First-principles data

transition-state theory on optB88-vdW//r²SCAN+rVV10 (no better than guessing on published processes) predicts that the initial uptake of MoO2Cl2 after the inhibitor (dimethylamino)trimethylsilane (100 Pa; a full layer wherever it stays) on bare Mo(110) versus 4H-SiC(0001), with one OH on each top Si atom (precursor at 10 Pa) (remark: r2SCAN+rVV10 missed its lab check on sticking probabilities; first steps on ideal surfaces, not a film's selectivity; this approach missed its lab check on selectivity; uptake on Mo(110) may be too high; uptake on hydroxylated SiC is rough) has a decades of uptake selectivity, Mo(110) over hydroxylated SiC, at 250 °C of 8.5, a decades of uptake selectivity, Mo(110) over hydroxylated SiC, at 400 °C of 7.9 and a decades of uptake selectivity, Mo(110) over hydroxylated SiC, at 550 °C of 7.5.